Simulation summary

monoclinic silver cadmium indium sulfide AgCdInS$_3$ in Cm | DFT-HSE06 (remark: or more) | maximum effective mass of holes over all directions with the HSE06 hybrid functional: 50 mₑ